At the HSE06 hybrid DFT level, Cd on Ga's site next to Mg on Ga's site in wurtzite GaN in P63mc (charge 0, spin 1, about Cs symmetry, nucleus: Cd with 4 N at 2.12 to 2.21 Å, part of the defect, 2.21 Å from the atom with the most spin) (remark: the isotropic part lacks core polarization) shows an A_iso(¹¹¹Cd) of 461 MHz and a b(¹¹¹Cd) [A∥ = a + 2b] of 22.4 MHz.